Calculated properties

crystal	symmetry	method	result
trigonal GaB₂AsSb₂	P3m1	PBE	minimum optical phonon frequency ω_min at the Γ point (imaginary modes negative) 48.78 cm-1
monoclinic SnPb₃Se₂Te₂	Pm	rVV10	V/N 33 Å3/atom